Simulation summary

[r²SCAN+rVV10] HgAu2I4 in C222: average electron effective mass = 0.37 mₑ
[r²SCAN+D4] orthorhombic Cd3Se2Br2 in Pmc2_1: average electron effective mass = 0.21 mₑ
[r²SCAN+rVV10] tetragonal Bi2Sr4O in I4/mmm: average electron effective mass = 0.26 mₑ
[HSE06 with spin-orbit coupling where it matters] cubic NbBa2TlO6 in Fm-3m, carriers: electrons: average electron effective mass = 0.34 mₑ
[r²SCAN+rVV10] tetragonal SnSrN2 in I-42d: average electron effective mass = 0.26 mₑ
[r²SCAN+U+rVV10] CrOCl in Pmmn: average electron effective mass = 1.94 mₑ
[r²SCAN] monoclinic InSbBr6 in C2: average electron effective mass = 1.26 mₑ
[r²SCAN] LaSnSbO6 in P312: average electron effective mass = 0.48 mₑ
[r²SCAN] monoclinic InY3Sb4O16 in P2: average electron effective mass = 0.39 mₑ
[r²SCAN] orthorhombic SrCsAs in Pnma: average electron effective mass = 0.51 mₑ
[r²SCAN] rhombohedral HgSiO3 in R-3: average electron effective mass = 0.22 mₑ
[r²SCAN] TlCuZrS3 in Cmcm: average electron effective mass = 0.81 mₑ
[r²SCAN+rVV10] orthorhombic Tl3OBr in Pmma: average electron effective mass = 0.25 mₑ
[r²SCAN] tetragonal AlZnBO4 in I-4: average electron effective mass = 0.46 mₑ
[r²SCAN] Ca5P8 in C2/m: average electron effective mass = 0.55 mₑ
[r²SCAN+rVV10] orthorhombic In2BaBr4 in Pmn2_1: average electron effective mass = 0.49 mₑ
[r²SCAN+D4] Li5CuI6 in P31m: average electron effective mass = 0.37 mₑ
[r²SCAN+D4] trigonal BiCl3 in P-31c: average electron effective mass = 0.58 mₑ
[r²SCAN] monoclinic ZrPbTl2S4 in C2/c: average electron effective mass = 0.37 mₑ
[r²SCAN+rVV10] MnAs2 in I212121: average electron effective mass = 0.49 mₑ
[r²SCAN] rock-salt CrN in Fm-3m: average electron effective mass = 0.22 mₑ
[r²SCAN+rVV10] Ag2Cd5In4Se12 in P21: average electron effective mass = 0.14 mₑ
[r²SCAN+rVV10] tetragonal AgCs2SbI6 in I4/m: average electron effective mass = 0.27 mₑ
[r²SCAN+rVV10] orthorhombic AlSbSe3 in Cmc2_1: average electron effective mass = 0.96 mₑ
[r²SCAN] hexagonal BaKSb in P-62m: average electron effective mass = 0.34 mₑ
[r²SCAN] MgSbS2Br in C2/m: average electron effective mass = 0.49 mₑ
[r²SCAN+rVV10] orthorhombic Sc2YSe3Cl3 in Pmmn: average electron effective mass = 2.05 mₑ
[r²SCAN+rVV10] tetragonal CrKTe in P4/nmm: average electron effective mass = 0.19 mₑ
[r²SCAN] monoclinic TeO2 in P2_1/c: average electron effective mass = 0.70 mₑ
[r²SCAN] monoclinic NbSe2Br2 in C2/m: average electron effective mass = 0.75 mₑ
[r²SCAN+U+rVV10] calcite-type CrBO3: average electron effective mass = 2.31 mₑ
[r²SCAN+rVV10] KSH in R3m: average electron effective mass = 0.40 mₑ